Relaxed structures from a DFT study of the reaction AlH3(N(CH3)3)* → AlH2(N(CH3)3)* + H* on Al/Sc-terminated Al3Sc(111) precovered with 5.2 I per nm²

They can include metastable forms and reference structures, such as a clean host or a free molecule. Learned potentials proposed many of the starting structures, and made any amorphous part.

A slab (Al48I6Sc16), relaxed in rev-vdW-DF2 with the first 32 atoms held:
70
Lattice="11.5808 0 0 -5.7904 10.0292 0 0 0 27.5" pbc="T T F"
Sc 0 0 6
Al 2.895 0 6
Sc 5.79 0 6
Al 8.686 0 6
Al -1.448 2.507 6
Al 1.448 2.507 6
Al 4.343 2.507 6
Al 7.238 2.507 6
Sc -2.895 5.015 6
Al 0 5.015 6
Sc 2.895 5.015 6
Al 5.79 5.015 6
Al -4.343 7.522 6
Al -1.448 7.522 6
Al 1.448 7.522 6
Al 4.343 7.522 6
Al 1.448 0.836 8.364
Al 4.343 0.836 8.364
Al 7.238 0.836 8.364
Al 10.133 0.836 8.364
Sc 0 3.343 8.364
Al 2.895 3.343 8.364
Sc 5.79 3.343 8.364
Al 8.686 3.343 8.364
Al -1.448 5.85 8.364
Al 1.448 5.85 8.364
Al 4.343 5.85 8.364
Al 7.238 5.85 8.364
Sc -2.895 8.358 8.364
Al 0 8.358 8.364
Sc 2.895 8.358 8.364
Al 5.79 8.358 8.364
Al 5.796 1.657 10.731
Al -1.448 4.17 10.701
Al 1.462 4.184 10.673
Al 7.239 4.181 10.718
Al -2.907 6.695 10.705
Sc -0.025 6.661 10.747
Al 2.863 6.703 10.716
Al -4.373 9.19 10.72
Al 4.343 9.196 10.715
Al -0.012 1.688 10.806
Sc 2.89 1.671 10.822
Sc 8.671 1.668 10.781
Al 4.386 4.164 10.763
Sc 5.763 6.687 10.808
Al -1.437 9.206 10.775
Al 1.438 9.169 10.802
Sc -2.849 5.05 13.034
Sc 2.909 5.022 13.048
Al -1.483 2.581 13.121
Al 1.413 2.591 13.131
Al 4.451 2.552 13.067
Al 0.065 4.947 13.119
Al -4.271 7.519 13.14
Al -1.446 7.568 13.104
Al 4.207 7.55 13.13
Al -2.938 9.933 13.131
Al 2.904 9.956 13.098
Al 7.225 2.639 13.192
Al 5.902 5.024 13.206
Al 1.44 7.503 13.188
Sc 5.769 10.016 13.156
Sc 5.786 0.025 13.262
I -0.007 1.852 15.518
I -1.483 5.82 15.515
I 5.736 8.099 15.519
I 3.873 0.189 15.627
I 7.613 0.75 15.555
I 4.101 4.383 15.566
